DFT results

SrPuO3 (Pnma) by r²SCAN+U → atomic volume 15.7 Å^3/atom